Formula; Case; Theory; Remark; Isotropic ⁶⁹Ga hyperfine coupling a [MHz]; Axial ⁶⁹Ga hyperfine coupling b (A∥ = a + 2b) [MHz]
GaN; complex of a substitutional Li impurity at the Ga site and a substitutional Sc impurity at the Ga site (Li_Ga–Sc_Ga), charge 0, spin 1, about Cs symmetry, nucleus: Ga with 4 N at 1.89 to 1.97 Å, 3.29 Å from the atom with the most spin, mean of 2 alike; DFT-HSE06; the isotropic part lacks core polarization; -8.36; 0.37